DFT results

1. mercury oxide (HgO) (F4̄3m): CHGNet 0.3.0 (machine-learned potential) (remark: without LO-TO splitting) highest zone-center phonon frequency 225 cm⁻¹
2. bismuth bromide (Bi₇Br₃) (C2/m): PBE+D3(BJ) (remark: without LO-TO splitting) highest zone-center phonon frequency 124 cm⁻¹